First-principles data

According to DFT (r2SCAN), pyrochlore Lu2Ti2O7 (space group Fd-3m) has a dν/dP of the highest-wavenumber mode of 4.6 cm-1/GPa, a mode Grüneisen parameter of the highest-frequency phonon of 1.21, a minimum mode Grüneisen parameter γ_min (ω ≥ 50 cm-1) of 0.02 and an incompressibility of 211 GPa.
At the DFT (r2SCAN) level, BiPtSbO6 (space group P-31c) (at 600 K) shows a lattice thermal conductivity along the a axis within a single 100 nm grain of 3.4 W/mK, an intragrain lattice thermal conductivity along b for a grain size of 100 nm of 3.4 W/mK and an intragranular κ_lat along the c axis (grain size 100 nm) of 2.6 W/mK.
According to DFT (r2SCAN), CaMg2Au4 (space group I4/mmm) has an EPC constant λ of 0.28, a share of the total EPC constant due to the three lowest-frequency phonon branches of 31 %, a critical temperature for superconductivity of 0.00 K, an anisotropic Tc of 0.00 K, a Sommerfeld constant γ including the electron-phonon factor (1 + λ) of 6.0 mJ/(K² mol of formula units) and a total DOS at the Fermi level (both spins) of 0.29 per eV per atom.
According to r2SCAN+U, Ni2GaSbO6 (space group R3) has a 298 K rms displacement ⟨u_c²⟩^(1/2) of oxygen atoms of 0.071 Å and an rms vibrational amplitude of oxygen in a direction perpendicular to c at 298 K of 0.066 Å.